Computed values

| Formula | Space group | Case | Theory | Remark | Result |
|---|---|---|---|---|---|
| La2PTe | R3m | (11-20) surface, 17.0 Å film | r2SCAN+SOC | doubtful: it includes the strain energy of another functional's geometry | surface energy 0.97 J/m2 |
| Ge₂HfTiO₆ | R3m | neutral vacancy on the Ge sublattice (V(Ge)) (site 1 of 2), 40-atom simulation cell, with respect to the elemental phases | LAK | doubtful: it includes the strain energy of another functional's geometry | formation energy 2.82 eV |
| Ag₅Pb₂O₆ | P3̄1m | neutral He interstitial defect (Heᵢ), 39-atom simulation cell, with respect to the elemental phases | r²SCAN | - | formation energy 0.83 eV |
| RuPt₄Cu₂Al | P4/mmm | neutral vacancy on the Cu sublattice (V(Cu)) (next to 4 Al and 8 Pt), 32-site supercell | r2SCAN+D3(BJ) | - | density of states within about 0.4 eV of the Fermi level 0.848 states/eV per atom |
| Fr₄ClBr₃ | Pm3̄m | neutral vacancy on the Fr sublattice (V(Fr)) (next to 6 Br), 32-site supercell | r²SCAN | - | net spin moment of the cell 1 μB; largest spin moment on one atom 0.135 μB |
| TaMo6 | R-3m | - | r2SCAN-L | doubtful: it includes the strain energy of another functional's geometry | formation energy -0.07 eV/atom |
| Nb₂VAu₂ | I4/mmm | (001) surface, thickness t = 22.8 Å | BLYP | - | surface energy 0.73 J/m2 |
| TiNiAl2 | P3m1 | (11-20) surface, 7.0 Å film | r²SCAN | - | density of states within about 0.2 eV of the Fermi level 0.734 states/eV per atom |
| Zr₃N₂ | R3̄c | - | r²SCAN | - | density of states within about 0.4 eV of the Fermi level 0.470 states/eV per atom |
| Ag₂Zn₃Ga₂ | C2/m | - | HSE | - | density of states within about 0.2 eV of the Fermi level 0.248 states/eV per atom |
| PtPdNi₂Ge₄ | Pm | - | MACE-MPA-0 (machine-learned potential) | - | volume 15.3 Å³/atom |
| Ba₂CdAs₂ | Ibam | - | GGA-PBEsol | - | calculated band gap 0.57 eV |
| Cu₄Si | I4/m | - | r2SCAN-L | doubtful: it includes the strain energy of another functional's geometry | formation energy 0.00 eV/atom |
| CaYPd₄Al₂ | P6̄m2 | (112̄0) surface, thickness t = 10.8 Å | r²SCAN | - | surface energy 1.30 J/m2 |
| Ba₃ScFe₂O₉ | P3̄m1 | neutral vacancy on the Ba sublattice (V(Ba)) (site 1 of 2), 30-atom simulation cell, with respect to the elemental phases | r²SCAN | - | formation energy 9.35 eV |
| Sc₂Ti₂Sn₂N | I4/mmm | (001) surface, thickness t = 14.7 Å | WC | - | work function 3.30 eV |
| Mg₂LaCo₉ | R3̄m | - | GGA-PBEsol | - | density of states within about 0.4 eV of the Fermi level 1.245 states/eV per atom; spin polarisation near the Fermi level -63.36 %; largest spin moment on one atom 1.488 μB |
| Pb₅SSe₂Te₂ | Imm2 | (010) surface, thickness t = 9.3 Å | HSE | doubtful: it includes the strain energy of another functional's geometry | surface energy 0.18 J/m2 |
| Fe₃Si | P6₃/mmc | substitutional In impurity at the Si site (In(Si)), doped with 25% indium | GGA-PBEsol | - | lattice constant a 5.066 Å; lattice constant c 4.114 Å; mean distance from the doped site to its 12 nearest neighbours 2.574 Å; change in volume per atom 8.175 % |
| YBiO₄ | C2/c | (010) surface, thickness t = 16.6 Å | vdW-DF3-opt2 | - | ionization energy 7.30 eV |
| RbKSe₅ | Cm | - | r2SCAN+D3(BJ) | - | formation energy -0.71 eV/atom |
| MnBiO₄ | Cmmm | (010) surface, thickness t = 6.7 Å | r2SCAN+rVV10 | - | net magnetic moment 0.44 μB/atom |
| Cd₅Zn₃Se₂Te₆ | R3m | neutral vacancy on the Te sublattice (V(Te)) (site 1 of 6), 48-site supercell | GGA-PBEsol | - | calculated widest gap near the Fermi level 0.266 eV; calculated gap between filled and empty levels 0.266 eV |
| CoOsF₆ | R3̄ | substitutional Cr impurity at the Co site (Cr(Co)), substituted fraction x = 1/4 | r²SCAN | doubtful: the run may have ended in a false, metastable or unconverged electronic or spin state | calculated widest gap near the Fermi level 0.351 eV; calculated gap between filled and empty levels 0.000 eV |